Simulation summary

Formula & Symmetry & Theory & Remark & ω$_{max}$(Γ) [1/cm] \\
\hline
SrMn$_2$P$_2$O$_8$ & #148 & r²SCAN+U & without LO-TO splitting & 1180 \\
Fe$_3$Sr$_2$O$_3$S$_2$ & #55 & r2SCAN & without LO-TO splitting & 543 \\
Sr$_3$NaSbO$_6$ & #167 & r2SCAN & without LO-TO splitting & 644 \\
InCd$_2$AgS$_4$ & #121 & r²SCAN+rVV10 & without LO-TO splitting & 318 \\